Simulation summary

At the harmonic transition-state theory on RPBE//rev-vdW-DF2 level, IrCl(CO)* → IrCl* + CO* on Ir(111) shows a log10 kf(200 °C) in s⁻¹ of 11.5, a log10 kf(300 °C) in s⁻¹ of 11.8, a log10 kf(400 °C) in s⁻¹ of 12.0 and a log10 of the backward rate constant in site⁻¹ s⁻¹ at 300 °C and unit coverages of 6.0.
At the harmonic transition-state theory on rev-vdW-DF2 level, PF* dissociation to F* and P* on the Ru(0001) surface (remark: this method missed its lab check on barriers) shows a log10 kf(200 °C) in s⁻¹ of 4.0, a log10 kf(300 °C) in s⁻¹ of 5.6, a log10 kf(400 °C) in s⁻¹ of 6.7 and a log10 of the backward rate constant in site⁻¹ s⁻¹ at 300 °C and unit coverages of 5.7.